{"compound": "Y2PaRu2", "space_group": "Immm", "method": "r2SCAN", "enthalpy of formation [eV per atom]": -0.56}
{"compound": "PtGeSe", "space_group": "P213", "method": "r2SCAN+rVV10", "enthalpy of formation [eV per atom]": -0.60}